{"compound": "clean (0001) facet of Ru", "system": "reaction [C5H6O2]H* + Hf(NMe2)4 → [C5H6O2]Hf(NMe2)3* + HNMe2 (Hf(NMe2)4 = tetrakis(dimethylamido)hafnium) at a full inhibitor layer of acetylacetone (enol) (bound by Hacac → C5H7O2* + ½ H2; 2.5 per nm²), less one molecule per cell,, 1.57 nm² cell", "method": "r²SCAN+rVV10", "remark": "not checked against measurements; the separated products may be too high", "reaction energy (from the separated reactants to the separated products) [eV]": -1.74}
{"compound": "Al(CH3)2Cl2* + Ti(CH3)Cl2* -> Ti(CH3)2Cl2* + Al(CH3)Cl2* on γ-TiAl(110) with Al termination", "method": "RPBE//rev-vdW-DF2", "remark": "this method puts whole depositions too far uphill; may include the slab's own magnetism", "reaction energy (each species adsorbed separately) [eV]": -0.20}
{"compound": "the reaction Al(Me-amd)(CH3)* → Al(CH3)* + Me-amd* on Al-terminated θ-CuAl2(001)", "system": "Me-amd: N,N'-dimethylacetamidinate", "method": "rev-vdW-DF2", "remark": "this method puts whole depositions too far uphill", "reaction energy (each species adsorbed separately) [eV]": 0.30}
{"compound": "the reaction Rh(cyclo[CCH2CH2CHCHCH2CH2CH])(EtCp)* → Rh(EtCp)* + cyclo[CCH2CH2CHCHCH2CH2CH]* on Rh(211)", "method": "rev-vdW-DF2", "remark": "this method puts whole depositions too far uphill", "reaction energy (each species adsorbed separately) [eV]": -1.44}
{"compound": "clean (110) facet of W", "system": "reaction Mo(MeCp)(CO)2(NO) → O* + C8H7MoNO2* (Mo(MeCp)(CO)2(NO) = dicarbonyl(methylcyclopentadienyl)(nitrosyl)molybdenum) at a full inhibitor layer of butanethiol (bound by BuSH → C4H9* + S* + ½ H2; 2.7 per nm²), 1.48 nm² cell", "method": "rev-vdW-DF2//r²SCAN+rVV10", "remark": "not checked against measurements; the inhibitors move aside, over an unknown barrier", "reaction energy (from the separated reactants to the adsorbed products) [eV]": -4.26}
{"compound": "Al(CH3)2Cl2* + CoCl* → Al(CH3)Cl2* + Co(CH3)Cl* on CoAl(110) (Al/Co termination)", "method": "r²SCAN+rVV10//rev-vdW-DF2", "remark": "this method puts whole depositions too far uphill; a bond is so stretched that an adsorbate may be little more than its pieces; a pose with a barely broken bond is lower; the energy of spin polarization is rev-vdW-DF2's; the program warned about an electronic state; the slab's lower magnetic state isn't used", "reaction energy (each species adsorbed separately) [eV]": 0.38}
{"compound": "*CH2CH + *O → *C2H2 + *OH on Ir(211)", "method": "r²SCAN+rVV10//rev-vdW-DF2", "remark": "not checked against measurements", "reaction energy (each species adsorbed separately) [eV]": -0.27}
{"compound": "amorphous Si3N4 with 4.3 NH2 and 4.3 NH per nm²", "system": "reaction N-H* + Ru(tmm)(CO)3 → N-Ru(CO)3(tmm·H)* (Ru(tmm)(CO)3 = tricarbonyl(trimethylenemethane)ruthenium) at a full inhibitor layer of benzotriazole (bound by benzotriazole + NH2* → C6H4N3* + NH3; 3.4 per nm²), less one molecule per cell,, 1.16 nm² cell", "method": "HSE06-D3(BJ)//r²SCAN+rVV10", "remark": "not checked against measurements; its edge-sharing tetrahedra may be unusually reactive; one patch of a glass that a learned potential made; the slab has a lower form", "reaction energy (from the separated reactants to the adsorbed products) [eV]": 0.50}
{"compound": "reaction Al(Me-amd)(CH3)* → Al(Me-amd)* + CH3* on Ni(111)", "system": "Me-amd: N,N'-dimethylacetamidinate", "method": "rev-vdW-DF2", "remark": "this method puts whole depositions too far uphill", "reaction energy (each species adsorbed separately) [eV]": -0.01}
{"compound": "dried amorphous SiO2, with strained, exposed Si and 1.4 free OH per nm²", "system": "reaction SiMe3(NMe2) → SiMe3* + NMe2* (opening one of the surface's Si-O bonds; SiMe3(NMe2) = (dimethylamino)trimethylsilane), 1.45 nm² cell", "method": "rev-vdW-DF2//r²SCAN+rVV10", "remark": "not checked against measurements; one patch of a glass that a learned potential made; the slab has a lower form", "reaction energy (from the separated reactants to the adsorbed products) [eV]": -3.23}
{"compound": "surface decomposition of CH3C(CH3)NH* to CH3C(CH3)N* + H* on the Si termination of TaSi2(10-12)", "method": "RPBE//rev-vdW-DF2", "remark": "not checked against measurements", "reaction energy (each species adsorbed separately) [eV]": -0.51}
{"compound": "amorphous HfO2 with 6.7 OH/nm²", "system": "reaction O-[C3H9Si]* + Hf(NMe2)4 → O-Hf(NMe2)3* + [C3H9Si]NMe2 (Hf(NMe2)4 = tetrakis(dimethylamido)hafnium) at a full inhibitor layer of (diethylamino)trimethylsilane (bound by SiMe3(NEt2) + H* → SiC3H9* + C4H11N; 2.5 per nm²), less one molecule per cell,, 1.19 nm² cell", "method": "r²SCAN+rVV10", "remark": "not checked against measurements; one patch of a glass that a learned potential made; other bonds change too", "reaction energy (from the separated reactants to the adsorbed products) [eV]": -1.42, "reaction energy (from the separated reactants to the separated products) [eV]": -0.49}